r²SCAN predicts that a (10-10) slab of ordered Hf0.5Ti0.5N (P-3m1, #164) (5.3 Å thick film) has a computed energy gap of 0.00 eV. GGA-PBEsol gives a Cd-for-In substitution (site 3 of 4) in ordered In0.8Ga0.2Sb (Cm, #8) (1/12 substitution) (remark: doubtful) a DOS within ~0.4 eV of E_F of 0.139 states/eV per atom.